First-principles data

Formula & Space group & Theory & Volume [Å³ per atom] \\
\hline
NbPd7 & Fmmm & hybrid DFT (HSE06) & 15.1 \\